DFT results

CoFeLa₂ (R3m, no. 160)
functional: r2SCAN+rVV10
optical absorption per unit volume of a small spherical particle in water between 400 and 700 nm: 14 μm²/μm³
optical absorption per unit volume of a small spherical particle in water between 700 and 1350 nm: 5.1 μm²/μm³

Ir₃Si₅Y₂ (Ibam, no. 72)
functional: r2SCAN
optical absorption per unit volume of a small spherical particle in water between 400 and 700 nm: 14 μm²/μm³
optical absorption per unit volume of a small spherical particle in water between 700 and 1350 nm: 7.1 μm²/μm³

Au₃BiMg₂ (P4/mmm, no. 123)
functional: r2SCAN
optical absorption per unit volume of a small spherical particle in water between 400 and 700 nm: 12 μm²/μm³
optical absorption per unit volume of a small spherical particle in water between 700 and 1350 nm: 3.0 μm²/μm³

GaIn₆Mg₂ (C2/m, no. 12)
functional: r2SCAN
optical absorption per unit volume of a small spherical particle in water between 400 and 700 nm: 4.7 μm²/μm³
optical absorption per unit volume of a small spherical particle in water between 700 and 1350 nm: 1.3 μm²/μm³